DFT results

Q: What does r2SCAN meta-GGA give for Ca2MgTeO6 (space group P21/c)?
A: The F_vib(50 K) is 68 meV per atom, the F_vib(100 K) is 67 meV per atom, the F_vib(200 K) is 60 meV per atom, the F_vib(298 K) is 45 meV per atom, the F_vib(600 K) is -36 meV per atom and the F_vib(1000 K) is -199 meV per atom.

Q: What does r²SCAN + spin-orbit coupling give for negative charge carriers (e⁻) in half-Heusler ErAuSn (space group F-43m, no. 216) (remark: The undoped crystal's own electrons and holes change the coefficient by 10 μV/K or more up to 10²⁰ per cm³ at 300 K, up to 10²⁰ at 600 K and up to 10²⁰ at 900 K, and the second set's often at heavier doping and lower temperature too. Those values hang on the overlap, and on giving electrons and holes the same relaxation time. r2SCAN can close a real gap. In the DFT code and without spin-orbit coupling, HSE06 gives these bands a gap of 0.20 eV)?
A: The absolute Seebeck coefficient S(T = 600 K) at doping level N = 1e+18 cm⁻³ is -40 μV/K, the absolute Seebeck coefficient S(T = 600 K) at doping level N = 1e+19 cm⁻³ is -48 μV/K, the absolute Seebeck coefficient S(T = 600 K) at doping level N = 1e+20 cm⁻³ is -99 μV/K and the absolute Seebeck coefficient S(T = 600 K) at doping level N = 1e+21 cm⁻³ is -67 μV/K.

Q: What does r2SCAN meta-GGA give for α-LiAlO2 (space group R-3m)?
A: The average on-site force constant of Li is 63 N/m, the average on-site force constant of Al is 361 N/m and the average on-site force constant of O is 261 N/m.

Task: estimate the r²SCAN+rVV10 and r²SCAN result for CdTe (space group P6₄22, no. 181) (remark: signs depend on the cell's orientation).
Answer: e14 component of the piezoelectric stress tensor 0.31 C/m²

Task: estimate the r²SCAN+rVV10 result for Cu₂WSe₄ (space group I-42m, no. 121) (at 600 K).
Answer: frequency at which the normalised accumulated lattice thermal conductivity for 100 nm crystallites reaches 50% 44 cm-1 and frequency at which the normalised accumulated lattice thermal conductivity for 100 nm crystallites reaches 90% 90 cm-1

Q: What does r2SCAN meta-GGA give for Cu₂MgSiSe₂S₂ (space group C2, no. 5) (at 300 K)?
A: The median heat-carrier MFP is 130 nm, the median vg of heat-carrying phonons is 2.6 km/s and the median lifetime of heat-carrying phonons is 46 ps.

Task: estimate the r2SCAN meta-GGA result for Mg₂Sn₂AsP₃ (space group C2, no. 5).
Answer: powder SHG coefficient 53.7 pm/V, maximum SHG coefficient d for parallel pump and harmonic polarizations 73.9 pm/V and nonlinear optical Miller delta δM 0.130 pm/V

Q: What does r²SCAN+rVV10 give for BiIn₂Se₄I (space group Pnma, no. 62)?
A: The constant-volume specific heat capacity at 298 K is 0.219 J g⁻¹ K⁻¹.

Task: estimate the r²SCAN+U result for CrZrO₄ (space group P2/c, no. 13) (at 300 K).
Answer: κL along a 10 W/(m K), lattice thermal conductivity κl in the b direction 6.9 W/(m K) and LTC along the c-axis 10 W/(m K)

Q: What does r2SCAN meta-GGA give for LiSmP₄O₁₂ (space group C2/c, no. 15) (at 600 K)?
A: The wavenumber below which vibrational modes carry 50% of the heat current is 54 cm-1 and the wavenumber below which vibrational modes carry 90% of the heat current is 480 cm-1.

Task: estimate the r2SCAN meta-GGA result for Li₂SnS₃ (space group C2/c, no. 15).
Answer: max. polar LO freq. 384 cm-1

Q: What does HSE06 + spin-orbit coupling give for holes in the valence band of CuMg₂GaSe₄ (space group I-42m, no. 121)?
A: The absolute Seebeck coefficient S(T = 900 K) at doping level N = 1e+18 cm⁻³ is 754 μV/K, the absolute Seebeck coefficient S(T = 900 K) at doping level N = 1e+19 cm⁻³ is 556 μV/K, the absolute Seebeck coefficient S(T = 900 K) at doping level N = 1e+20 cm⁻³ is 361 μV/K and the absolute Seebeck coefficient S(T = 900 K) at doping level N = 1e+21 cm⁻³ is 183 μV/K.

Task: estimate the r2SCAN meta-GGA result for GeSi₂S₆ (space group C2/c, no. 15).
Answer: optical permittivity ε_opt 5.20, ε0 − ε∞ 2.70, refractive index 2.28, birefringence magnitude 0.139, electronic zero-frequency reflectivity R(0) 0.152 and αel 28.7 Å³ per formula unit

Q: What does r2SCAN meta-GGA give for CuGaTeS (space group Cc, no. 9)?
A: The 11 component of the elastic stiffness tensor in Voigt notation is 116 GPa, the 12 component of the elastic stiffness tensor in Voigt notation is 31.3 GPa, the 13 component of the elastic stiffness tensor in Voigt notation is 54.6 GPa, the 22 component of the elastic stiffness tensor in Voigt notation is 115 GPa, the 23 component of the elastic stiffness tensor in Voigt notation is 54.6 GPa and the 33 component of the elastic stiffness tensor in Voigt notation is 95.7 GPa.

Q: What does r2SCAN meta-GGA give for InIrO4 (space group P21/c) (at 300 K)?
A: The cubic anharmonic force as a percentage of the harmonic force at classical thermal displacements is 14, the percent 4-phonon contribution to τ⁻¹ of heat-carrying phonons is 5 and the off-diagonal contribution to lattice thermal conductivity in percent is 1.

Q: What does r²SCAN+U give for Ca2Cr2O7 (space group P-1)?
A: The Ca-projected mean phonon frequency is 195 cm-1, the Cr-projected mean phonon frequency is 381 cm-1 and the O-projected mean phonon frequency is 419 cm-1.